Simulation summary

When the (110) facet of orthorhombic TaSi$_{2}$C$_{3}$ in Cmc2$_{1}$ (4.9 Å thin film) is calculated with DFT-PBEsol, the E$_{vac}$ − E$_{F}$ is 3.4 eV.